Computed values

CuTlI4 (I-4, No. 82) was studied in PBEsol, where its bulk elastic modulus equals 9 GPa.

Ni3Ag3Sn2 (P-6m2, No. 187) was studied in SevenNet-l3i5 (machine-learned potential), where its bulk elastic modulus equals 110 GPa.

Within PBEsol, HfPbGe2O8 (Cmm2) is found to have a bulk elastic modulus of 194 GPa.

Within PBEsol, Co4HfV3 (Im-3m) is found to have a bulk elastic modulus of 205 GPa.

Within MACE-MPA-0 (machine-learned potential), LaPbO2Br (I4mm) is found to have a bulk elastic modulus of 36 GPa.

Within SevenNet-l3i5 (machine-learned potential), YZrTaO6 (P42nm, No. 102) is found to have a bulk elastic modulus of 187 GPa.

Within PET-OMat-S (machine-learned potential), RbBiSe2 (R-3m, No. 166) is found to have a bulk elastic modulus of 31 GPa.

Within PBEsol, CdZn3S3Se (R3m, No. 160) is found to have a bulk elastic modulus of 69 GPa.

B3 ZnO was studied in PET-OMAD-S (machine-learned potential), where its bulk elastic modulus equals 143 GPa. Measurements on ZnO (wurtzite, P63mc) find a bulk modulus of 139.4 GPa.

B3PAsSb (P3m1) was studied in PET-MAD-S 1.6 (machine-learned potential), where its bulk elastic modulus equals 134 GPa.

YScSb2O8 (I-4m2) was studied in MACE-MPA-0 (machine-learned potential), where its bulk elastic modulus equals 128 GPa.

Within HSE06, Ta3SnPb2Se6 (P-62m, No. 189) is found to have a bulk elastic modulus of 62 GPa.